ordered In0.5Ga0.5S (No. 187) | PBE0@PBE | calculated band gap E_g: 2.5 eV